Simulation summary

Calculations on Al(hfac) adsorbed on Ru(0001) (hfac: hexafluoroacetylacetonate) with RPBE//rev-vdW-DF2 (remark: the same calculation in rev-vdW-DF2 missed its lab check) yield a formation energy referenced to solid Al and gas-phase H2O, CH4, HF and H2 of 9.73 eV.
Calculations on the O-site F dopant in low-density a-InGaZnO4 (5.24 g/cc) (O site originally coordinated by two Zn (1.86, 1.89 Å) and one In (2.05 Å), Fermi level at the CBM, referenced to ½F2 and ½O2) with r²SCAN (remark: a learned potential made the glass; not checked against measurements; one site in one model) yield an E_form, charge state +1 of -1.15 eV.
With rev-vdW-DF2, we obtain for the Al(CH3)3Cl adsorbate on Mo(110) (remark: this method missed its lab check; a pose with a barely broken bond is lower; some starts fell apart, so it may be short-lived) an E_f (vs. Al(s), CH4(g), HCl(g), H2(g)) of -0.80 eV.